Simulation summary

Task: estimate the r²SCAN result for the (30-1) monoclinic Cu2In2TeS3 surface [C2].
Answer: E_surf 0.5 J m⁻²

Q: What does r²SCAN+rVV10 give for the (10-12) hexagonal europium zinc germanide EuZnGe surface [P63/mmc]?
A: The E_surf is 1.1 J m⁻².

Task: estimate the r²SCAN result for the (10-17) rhombohedral ordered DySe0.5S0.5 surface [R-3m].
Answer: E_surf 0.9 J m⁻²

Q: What does r²SCAN+rVV10 give for the (010) orthorhombic ordered Sn0.5Ge0.5Se surface [Pmc21]?
A: The E_surf is 0.4 J m⁻².

Task: estimate the r²SCAN+rVV10 result for the (103) orthorhombic scandium hafnium nitride Sc2HfN surface [Immm].
Answer: E_surf 1.7 J m⁻²

Task: estimate the r²SCAN result for the (101) orthorhombic intermetallic YPd2Ga surface [Pnma].
Answer: E_surf 1.3 J m⁻²

Q: What does r²SCAN give for the (110) monoclinic CsHgHF6 surface [Cm]?
A: The E_surf is 0.2 J m⁻².

Q: What does r²SCAN+rVV10 give for the (01-18) rhombohedral calcium tin selenide Ca3SnSe4 surface [R-3m]?
A: The E_surf is 0.5 J m⁻².